Simulation summary

r²SCAN+U+rVV10 (on a learned potential's structures, which DFT didn't relax again where its forces were small, with any size correction from that potential's own relaxations) run on Ni2GeO4 (Fd-3m, no. 227) (remark: here with no correction for the supercell's size) finished: V_O hopping barrier E_mig for the easiest percolating pathway = 1.30 eV
r²SCAN (on a learned potential's structures, which DFT didn't relax again where its forces were small, with any size correction from that potential's own relaxations) run on Ba4PdTaO8 (Cmmm, no. 65) (remark: here with no correction for the supercell's size) finished: V_O hopping barrier E_mig for the easiest percolating pathway = 1.45 eV
r²SCAN+U (on a learned potential's structures, which DFT didn't relax again where its forces were small, with any size correction from that potential's own relaxations) run on Mg3NiO4 (Pm-3m) finished: V_O hopping barrier E_mig for the easiest percolating pathway = 2.34 eV
r²SCAN+U (on a learned potential's structures, which DFT didn't relax again where its forces were small, with any size correction from that potential's own relaxations) run on hübnerite (MnWO4) finished: V_O hopping barrier E_mig for the easiest percolating pathway = 0.82 eV